a mean-field microkinetic model on r²SCAN+rVV10//rev-vdW-DF2 (worse than guessing on published processes) gives thermal ALD of CuAl on Al/Cu-terminated η2-CuAl(001) (axes b < c < a) from [Cu(iPr-amd)]2, then AlH3(N(CH3)3) (doses: 10 Pa for 2 s then 100 Pa for 10 s, with 5 s purges, iPr-amd: N,N'-diisopropylacetamidinate) (remark: this model missed its lab check; growth from the precursor alone may be false; the precursor already loosens a ligand as it lands; the model has no sink for the precursor's carbon, so any that stays limits growth; the cycles deposit an excess of the co-reactant's metal, off the film's composition, with solid AlN favoured; the co-reactant alone keeps depositing its own metal) a net growth per cycle (GPC) of Al at 300 °C of 120000 atoms/nm², a net growth per cycle (GPC) of Cu at 300 °C of 0.63 atoms/nm², a net growth per cycle (GPC) of Al at 400 °C of 3.2e+06 atoms/nm² and a net growth per cycle (GPC) of Cu at 400 °C of 1.0 atoms/nm².